When a neutral Al atom on Ge's site in clean Ge(001)-(2×1) surface, εxx = εyy = −3.0% (1.20 nm² cell) is calculated with RPBE//r2SCAN+rVV10 (remark: r2SCAN+rVV10 missed its lab check), the energy of the atom in the outermost layer relative to the ninth layer is -0.25 eV, the energy of the atom in the second layer relative to the ninth layer is -0.05 eV, the third-layer segregation energy between the dimer rows, referenced to the ninth layer, negative if favourable is -0.19 eV, the segregation energy from layer 9 to layer 3 (beneath a dimer row), negative if favorable is -0.12 eV, the fourth-layer segregation energy between the dimer rows, referenced to the ninth layer, negative if favourable is -0.08 eV and the segregation energy from the ninth to the fourth atomic layer (under a dimer row), negative if favourable is 0.02 eV. When a neutral Ge atom on C's site in H-covered diamond(001)-2×1 (1.01 nm² cell) is calculated with HSE06-D3(BJ)//r2SCAN+rVV10 (remark: r2SCAN+rVV10 missed its lab check), the energy of the atom in the outermost layer relative to the ninth layer is -4.43 eV, the energy of the atom in the second layer relative to the ninth layer is -2.79 eV, the third-layer segregation energy between the dimer rows, referenced to the ninth layer, negative if favourable is -2.30 eV, the segregation energy from layer 9 to layer 3 (beneath a dimer row), negative if favorable is 0.32 eV, the fourth-layer segregation energy between the dimer rows, referenced to the ninth layer, negative if favourable is -1.36 eV and the segregation energy from the ninth to the fourth atomic layer (under a dimer row), negative if favourable is 1.01 eV. We ran rev-vdW-DF2//r2SCAN+rVV10 on a neutral S atom on Si's site in H-covered Si(001)-2×1, strained by +3.0% in its plane (2.51 nm² cell) (remark: r2SCAN+rVV10 missed its lab check; may include the trapping of the dopant's carrier) and found that its energy of the atom in the outermost layer relative to the ninth layer is 0.38 eV, its segregation energy from layer 9 to layer 3 (beneath a dimer row), negative if favorable is -0.24 eV, its segregation energy from the ninth to the fourth atomic layer (under a dimer row), negative if favourable is 0.00 eV and its segregation energy from the ninth atomic layer to the top atomic layer, with that site's H released to the gas as ½ H2, negative if favourable is -1.07 eV. When a neutral Te atom on Si's site in Br-covered Si(001)-2×1 (2.36 nm² cell) is calculated with HSE06-D3(BJ)//r2SCAN+rVV10 (remark: r2SCAN+rVV10 missed its lab check; its electronic state is in doubt), the energy of the atom in the outermost layer relative to the ninth layer is -1.03 eV, the energy of the atom in the second layer relative to the ninth layer is -0.45 eV, the third-layer segregation energy between the dimer rows, referenced to the ninth layer, negative if favourable is 0.00 eV, the fourth-layer segregation energy between the dimer rows, referenced to the ninth layer, negative if favourable is -0.09 eV, the segregation energy from the ninth to the fourth atomic layer (under a dimer row), negative if favourable is 0.00 eV and the energy change on moving the atom from the ninth to the sixth layer is 0.01 eV.